With DFT-PBEsol, we obtain for Fe (iron) in Im-3m, no. 229 (under uniaxial tension along [110], all other stress components relaxed) (remark: past the first instability in PBEsol) a strain perpendicular to both the pulling direction and [001] at 30% axial extension of 1.5 %, a strain perpendicular to both the pulling direction and [001] at 32.5% axial extension of 1.7 %, a strain perpendicular to both the pulling direction and [001] at 35% axial extension of 1.8 %, a strain perpendicular to both the pulling direction and [001] at 37.5% axial extension of 2.0 % and a strain perpendicular to both the pulling direction and [001] at 40% axial extension of 2.1 %.